DFT results

At the r2SCAN+rVV10 level, HF adsorbed on TiN(111), with a full layer of NH in the places of the next N (coverage 1.08 per nm², intact) (remark: not checked against measurements; an idealized termination) shows an E_ads (negative for stable adsorption) of -0.50 eV.

At the RPBE-D3//r2SCAN+rVV10 level, ZnEt2 adsorbed on hydroxylated bixbyite Y2O3(111), with 3.1 bridging OH per nm² (0.52 intact molecules per nm²) (remark: not checked against measurements) shows an E_ads (negative for stable adsorption) of -1.03 eV.

According to ωB97M-V//r2SCAN+rVV10, Ta(NMe2)5 adsorbed on amorphous SiO2 with 4.1 Si-CH3 per nm² (0.69 intact molecules per nm²) (remark: not checked against measurements; one small patch, and a learned potential made the glass) has an E_ads (negative for stable adsorption) of -0.82 eV.

According to vdW-DF2, WCl6 on bare CoSi2(111) terminated by a Si-Co-Si trilayer (0.91 intact molecules per nm²) (remark: not checked against measurements; at best metastable, as a reacted form is lower in r2SCAN+rVV10) has an E_ads (negative for stable adsorption) of -1.02 eV.

According to rev-vdW-DF2//r2SCAN+rVV10, CO/fluorinated β-Ga2O3(010) (F_t 2.9 nm⁻², F_br 8.7 nm⁻²) (0.73 intact molecules per nm²) (remark: not checked against measurements; the surface is metastable, as it has a lower form) has an E_ads (negative for stable adsorption) of -0.70 eV.

According to ωB97M-V//r2SCAN+rVV10, trisilylamine adsorbed on 4H-SiC(0001), with one H on each top Si atom (coverage 1.02 per nm², intact) (remark: not checked against measurements) has an E_ads (negative for stable adsorption) of -0.47 eV.

At the r2SCAN+rVV10 level, RuCp2 adsorbed on bare β-Si3N4(0001) (coverage 0.67 per nm², intact) (remark: not checked against measurements; partly dissociated, with a bond stretched by over 18%; the surface is metastable, as it has a lower form) shows an E_ads (negative for stable adsorption) of -2.57 eV.

According to RPBE-D3//r2SCAN+rVV10, NH3 adsorbed on fluorinated bixbyite In2O3(111), with 10.1 F per nm² (coverage 0.56 per nm², intact) (remark: not checked against measurements; one of several forms of this termination; a bond of the surface opens) has an E_ads (negative for stable adsorption) of -1.50 eV.